{"compound": "Pca2₁ ZrO2 with Mg on 3.12% and W on 3.12% of the cation sites", "system": "zero stress, one Zr30MgWO64 special quasirandom structure (SQS)", "method": "DFT-LDA", "remark": "not checked against measurements", "mean optical permittivity": 5.54}
{"compound": "initially bare Si0.5Ge0.5(100), with buckled dimers (p(2×2)), after adsorbing 4.9 HCl per nm²", "system": "periodic surface cell, 1.23 nm² in area", "method": "r2SCAN+rVV10", "remark": "a rebuilt layer, which a real surface needn't reach; from a provisional projection; one random arrangement of the alloy", "mean Cl-Si ICOHP (added Cl bonded to 1 Si) [eV]": -7.17, "mean Cl-Si bond order ICOBI (added Cl bonded to 1 Si)": 0.88}
{"compound": "[Zn(C3H2O4)(H2O)4]⁰(aq)", "system": "octahedral, singlet, ligand bound by 2 carboxyl O; ligand, in any protonation state: malonate", "method": "ωB97M-V/SMD//B3LYP-D4 with no outer waters", "intrinsic atomic orbital charge on Zn [e]": 1.56, "intrinsic atomic orbital charge on the malonate ligand [e]": -1.80, "mean intrinsic atomic orbital charge per water ligand [e]": 0.06, "intrinsic atomic orbital charge on the most positive H [e]": 0.431}
{"compound": "Si–N bond cleavage by aqueous H2PO4⁻ in the silicon nitride cluster model Si(NH2)3-N(SiH3)2", "system": "associative pathway, 3 additional explicit waters, etchant concentration 1 mol/L", "method": "ωB97M-V/C-PCM//B3LYP-D4", "remark": "this method missed its lab check; the change with temperature is unreliable; probably overstates the barrier, as another protonated group would leave first; ωB97M-V's Si-N barriers are far below those from measured etch rates", "log10 of the Eyring rate per bond in s⁻¹ (80 °C, 1 mol/L of etchant)": 3.6, "log10 of the Eyring rate per bond in s⁻¹ (160 °C, 1 mol/L of etchant)": 3.4}
{"compound": "molybdenum disilicide (MoSi2)", "space_group": "No. 139", "system": "suspended (110)-oriented film, 1.81 nm in thickness,, 8 layers of atoms, upper face decorated with ordered oxygen adatoms (5.6 nm⁻²), J ∥ [1-1-1], T = 300 K, decomposed by projected weight in spheres around the atoms", "method": "r2SCAN meta-GGA", "share of the ballistic conductance (on the adsorbed O) [%]": 2.4, "share of the ballistic conductance (layer 1 from the top, Mo/Si) [%]": 22.2, "share of the ballistic conductance (layer 2 from the top, Mo/Si) [%]": 7.1, "share of the ballistic conductance (layer 3 from the top, Mo/Si) [%]": 5.3, "share of the ballistic conductance (layer 4 from the top, Mo/Si) [%]": 5.4, "share of the ballistic conductance (layer 5 from the top, Mo/Si) [%]": 5.5}
{"compound": "amorphous In-Ga-Zn oxide (In:Ga:Zn = 1:3:2)", "system": "O atom (neighbours Ga at 1.85 Å (which has 4 O), In at 2.14 Å (4 O), Zn at 2.14 Å (4 O), Zn at 2.16 Å (5 O); 2.4 Å from the defect) at an O vacancy (charge +2; the missing O was bonded to 1 In, 1 Ga and 2 Zn; nearest metals In at 2.4 Å, Zn at 2.5 Å, Zn at 2.8 Å, Ga at 3.0 Å and Ga at 3.3 Å)", "method": "r2SCAN meta-GGA", "remark": "such values missed their lab check; a learned potential made the glass", "quadrupole coupling C_Q of ¹⁷O [MHz]": 2.93, "field-gradient asymmetry η": 0.46}
{"compound": "phosphosilicate glass with one P to eight Si (modelled as Si32P4O74)", "system": "reaction Si-O + HCl → Si-Cl + H-O of one molecule with one Si-O bond, at one 1.63 Å bond picked for a low transition state, with the attacked Si bonded to 4 O, and the leaving O to 2 Si at an angle of 127° to the bond, at the transition state", "method": "r2SCAN+rVV10", "remark": "the glass is a bond-switching model", "Bader charge of the attacked Si [e]": 3.23, "Bader charge of the leaving O [e]": -1.56, "Bader charge of the molecule's Cl [e]": -0.68, "Bader charge of the transferred H [e]": 0.63}
{"compound": "dissociation step *CH2C(CH2)N → *CH2CN + *CH2 on the (111) facet of NiSi terminated by both Ni and Si", "method": "optB88-vdW//rev-vdW-DF2", "remark": "not checked against measurements; the surface itself rearranges", "reaction energy (each species adsorbed separately) [eV]": 0.32}
{"compound": "lutetium-doped zinc blende AlN, 25 at.% on the cation sublattice", "system": "zero stress, one Al36Lu12N48 special quasirandom structure (SQS)", "method": "DFT (PBEsol)", "remark": "not checked against measurements", "lattice constant a [Å]": 4.551}
{"compound": "W ad-cluster of 5 atoms on Cu(111)", "system": "minimum-energy configuration found, non-reacted with the surface", "method": "r2SCAN+rVV10", "remark": "this method missed its lab check; rests on an intact structure that is metastable against reacting with the surface", "energy to detach one atom as an isolated adatom [eV]": 2.99}
{"compound": "H⁺ fragment ion production via e⁻ + PH2Br → PHBr + H⁺ + 2e⁻ in the gas phase", "method": "CCSD(T)//ωB97X-D3(BJ)", "remark": "not checked against measurements", "thermochemical threshold energy at 0 K [eV]": 16.86}
{"compound": "Cu(C3H4N2)2⁺ (aq)", "system": "linear, singlet, ligand bound by 2 ring N, protonated at ring N ×2; ligand, in any protonation state: pyrazole", "method": "B3LYP-D4/C-PCM with no outer waters", "bond length from Cu to the ligand's ring N [Å]": 1.890}
{"compound": "adlayer of cod on Si-terminated PtSi(011) (axes b < a < c)", "system": "1.58 nm² cell, cod: 1,5-cyclooctadiene", "method": "RPBE//rev-vdW-DF2", "remark": "not checked against measurements; the surface itself rearranges; a forced packing, past saturation", "mean adsorption energy per adsorbate (negative if bound) (4.4 per nm²) [eV]": 2.31}
{"compound": "ruthenium metal (Ru)", "space_group": "No. 194", "system": "N adatom on the (0001) surface, unreconstructed, with the B step (close-packed, with a triangular microfacet), on the vicinal (01-19) surface with terraces 10.5 Å wide on average, between A and B steps in turn, one N per 8.1 Å of step, with N at the step, bonded to 1 Ru of the terrace, 1 Ru of the step's edge and 2 Ru of the step's foot", "method": "DFT (PBEsol)", "remark": "not checked against measurements; on a coarse k-mesh; may be a saddle", "energy above its best site at the step [eV]": 0.39}
{"compound": "gas-phase reaction [Ga(iPr)3]2 → 2 Ga(iPr)3", "method": "ωB97M(2)//PBE0-D3(BJ)", "remark": "the dimer is a loose pair", "dissociation enthalpy at 298 K [kJ/mol]": 30.1}
{"compound": "low-k OSG Si-C scission by OH⁻(aq) with N(CH3)4⁺(aq) (cluster model Si(OH)3-CH3)", "system": "3 extra explicit H2O, [preassociated etchant] = 1 M, associative mechanism", "method": "ωB97M-V/C-PCM//B3LYP-D4", "remark": "this method missed its lab check; B3LYP-D4 and ωB97M-V disagree, so the saddle may be misplaced", "Gibbs energy barrier at 25 °C (largest rise from the reactants or any minimum reached first) [kJ/mol]": 121.9, "log10 of the Eyring rate per bond in s⁻¹ (25 °C, 1 mol/L of preassociated etchant)": -8.6}
{"compound": "a-In2O3", "system": "O atom (neighbours In at 2.10 Å (which has 5 O), In at 2.11 Å (6 O), In at 2.13 Å (5 O); 2.68 Å from the defect) at interstitial H (charge -1; as H on metal; nearest metals In at 1.8 Å, In at 2.0 Å, In at 2.5 Å, In at 3.3 Å and In at 3.7 Å)", "method": "HSE06 ΔSCF on r2SCAN geometries", "remark": "not checked against measurements; a learned potential made the glass; usually not the lowest form at this charge; without the cell's charged background, about 0.2 eV higher per unit of positive charge", "core-level O 1s binding-energy shift (relative to its element's mean in the defect-free film) [eV]": -0.54}
{"compound": "4H-SiC(0001):H (one Si–H bond per topmost Si)", "system": "reaction Si-H* + MoO2Cl2 → Si-MoO2Cl* + HCl, 0.98 nm² surface unit cell, gas-phase pressure of 10 Pa", "method": "transition-state theory on ωB97M-V//r2SCAN+rVV10", "remark": "r2SCAN+rVV10 missed its lab check on sticking probabilities; a lower path may exist; on the hexagonally stacked one of this polytype's two terraces; with estimated vibrations", "log10 of the net rate per site in s⁻¹, ignoring competing reactions (150 °C)": -30.3, "log10 of the net rate per site in s⁻¹, ignoring competing reactions (250 °C)": -24.7, "log10 of the net rate per site in s⁻¹, ignoring competing reactions (350 °C)": -20.8, "log10 of the net rate per site in s⁻¹, ignoring competing reactions (450 °C)": -18.0}
{"compound": "unsupported 8-cation-layer (011) slab cleaved from ferroelectric o-Hf0.5Zr0.5O2 (Pca21)", "system": "polar axis c, Hf and Zr in alternate planes, at -3% biaxial strain, bare, faces named by its polarization as cut", "method": "LDA on r2SCAN+rVV10 geometries", "remark": "not checked against measurements", "energy of the equally strained crystal that it was cut from relative to the bulk monoclinic (P21/c) phase without strain [meV per cation]": 75.0}
{"compound": "dissociation step *CH3N(C)CH2C → *CH3NC + *CH2C on the (110) facet of CoAl terminated by both Al and Co", "method": "harmonic transition-state theory on optB88-vdW//rev-vdW-DF2", "remark": "the same calculation in rev-vdW-DF2 missed its lab check on barriers", "log10 of the forward rate constant in s⁻¹ (200 °C)": 5.1, "log10 of the forward rate constant in s⁻¹ (300 °C)": 6.8, "log10 of the forward rate constant in s⁻¹ (400 °C)": 8.0, "log10 of the backward rate constant in s⁻¹ (300 °C, per site at unit coverages)": 3.0}
{"compound": "aqueous reaction Si(NH2)2F-NHSiH3 + F⁻ (Si–N cleavage, SiN_x cluster model)", "system": "associative pathway, 4 additional explicit waters, etchant concentration 1 mol/L", "method": "ωB97M-V/C-PCM//B3LYP-D4", "remark": "this method missed its lab check", "Gibbs energy of the third intermediate relative to the separated reactants (adduct, 25 °C) [kJ/mol]": 28.4, "Gibbs energy of the fourth intermediate relative to the separated reactants (adduct, 25 °C) [kJ/mol]": 49.3, "Gibbs energy of the fifth transition state relative to the separated reactants (Si-N breaks, 25 °C) [kJ/mol]": 59.0, "Gibbs energy of the product complex relative to the separated reactants (25 °C) [kJ/mol]": -18.8}
{"compound": "layered hexagonal phase of Al0.67Sc0.33N with a boron cation fraction of 16.7%, constrained to stay flat", "system": "Al24Sc16B8N48 SQS supercell, one configuration, coherent with wurtzite (0001) at -3% biaxial strain", "method": "HSE06 on r2SCAN+rVV10 geometries", "remark": "not checked against measurements", "energy relative to the wurtzite film [meV per formula unit]": 252.2}
{"compound": "gaseous TiCpMe⁻", "system": "quartet, anion of: (cyclopentadienyl)(methyl)titanium", "method": "ωB97X-D3(BJ)", "remark": "a ground state's spin is unsure; more diffuse functions might bind the anion more", "zero-point energy [eV]": 3.126}
{"compound": "gaseous Sn(CH3)4", "method": "ωB97X-D3(BJ)", "dipole moment [D]": 0.00}